Formula	Space group	Case	Functional	Remark	Result
LaH2I	R-3m	sheet, 1 layer	MGGAC	-	IP 6.75 eV
high-pressure Ama2 LiBH4	-	V_Li⁰, 48-atom cell	PBEsol	-	average nearest-neighbor outward relaxation at the defect site 0.041 Å; largest atomic shift in the host crystal 0.465 Å
LaGe5	Immm, no. 71	Sn_Ge (10-fold site), 1 in 20	PBEsol	-	substitutional energy 0.00 eV
Si3Ge2Sn	Pm, no. 6	Sn_Si⁰ (site 3 of 6), 24-atom cell	PBEsol	-	calculated HOMO-LUMO energy gap ΔEHL 0.000 eV
CuAsF5	C2/c	sheet, 2 layers	r2SCAN+D3(BJ)	not the ground state	cleavage energy Ecl 0.40 J/m2
Y3PSb2	I4/mmm, no. 139	(100) face, 6.3 Å film	r²SCAN	-	nearest-neighbor distance averaged over all atoms 2.891 Å; extent of the slab's atomic coordinates along the surface normal 4.693 Å; min. internuclear distance 2.757 Å
BaAu2SnSe3S	P1, no. 1	-	HSE06	-	harmonic average of the effective mass of holes over crystal directions 0.595 m_0; formation energy referenced to the I222 phases of BaAu2SnS4 and BaAu2SnSe4 2.673 meV per atom
D024 TiPd3	P6_3/mmc, no. 194	Mo_Ti (site 2 of 2), 1 in 12	r²SCAN	-	a 5.502 Å; lattice parameter c 9.018 Å; average nearest-neighbor distance at the 12-coordinate dopant site 2.750 Å; volume change per atom 0.153 %
FeIrCo4	Pmmm, no. 47	(110) face, 8.2 Å film	HSEsol	not the ground state	density of states within about 0.2 eV of the Fermi energy 0.324 states/eV per atom; spin polarization P close to the Fermi level -28.72 %; largest on-site spin moment 3.317 μ_B
W2V2S5Te3	Pm	neutral W-on-V antisite (5-fold site), 24-atom cell, from the pure elements	r2SCAN+D3(BJ)	-	formation enthalpy 0.39 eV
TaWMoSi6	I4mm, no. 107	(110) face, 6.8 Å film	r²SCAN	-	nearest-neighbor distance averaged over all atoms 2.559 Å; extent of the slab's atomic coordinates along the surface normal 4.637 Å; min. internuclear distance 2.490 Å
Au3Ag2Bi3	P6_3/mcm, no. 193	Cd_Ag, 1 in 8	r²SCAN	-	a 8.567 Å; lattice parameter c 5.750 Å; average nearest-neighbor distance at the 8-coordinate dopant site 2.946 Å; volume change per atom 0.587 %
SrCoAsO6	P312, no. 149	(11-20) face, 4.9 Å film	r2SCAN+rVV10	-	calculated band gap Eg 1.21 eV
BaPd2Zn2	Fmmm, no. 69	-	HISS	-	cell volume per atom 21.5 Å3/atom
Zr3VIn2C2	P3m1	(11-20) surface, 6.5 Å film	HSE06	-	work function φ 3.25 eV
Hf3Ni4Si2	P31m, no. 157	V_Hf⁰, 27-atom cell	r²SCAN	-	average nearest-neighbor outward relaxation at the defect site -0.051 Å; largest atomic shift in the host crystal 0.412 Å